Simulation summary

compound  space group  case  theory  result
rock-salt PbTe  Fm-3m, no. 225  ε_biax = -1.5% in the (110) plane  rev-vdW-DF2  strain energy E_s 4.063 meV per atom; mean biaxial stress (tension positive) -1.233 GPa
HfSe2  P21/c, no. 14  ε_biax = -2% in the (100) plane  r2SCAN meta-GGA  strain energy E_s 9.529 meV per atom; mean biaxial stress (tension positive) -3.312 GPa
In5PAs4  I-4m2  +3% biaxial strain in the (001) plane  PET-OMat-S+D3(BJ) (machine-learned potential)  strain energy E_s 10.77 meV per atom; mean biaxial stress (tension positive) 1.999 GPa
SiSn  P63mc, no. 186  ε_biax = +1% in the (0001) plane  DFT (PBE)  strain energy E_s 2.203 meV per atom